An In atom (bonded to 6 O; 3.71 Å from the defect) at an O vacancy holding one H (charge +1; as H on metal; the missing O was bonded to 1 In and 2 Zn; nearest metals Zn at 1.5 Å, Zn at 1.6 Å, In at 2.5 Å, Ga at 2.9 Å and Zn at 3.4 Å) in reduced-density amorphous InGaZnO<sub>4</sub> (ρ = 5.53 g cm⁻³) was studied in LAK on r²SCAN geometries (remark: such values missed their lab check, which had only other elements; a learned potential made the glass; the sign means little, as η is near 1), where its ¹¹⁵In nuclear quadrupole coupling constant (C_Q) equals 151 MHz.